Computed values

monoclinic As2Se3 (P21/c), interstitial Li | HSE (remark: this charge state isn't settled) | distance from the Li atom to its nearest neighbour, As (charge -1): 2.53 Å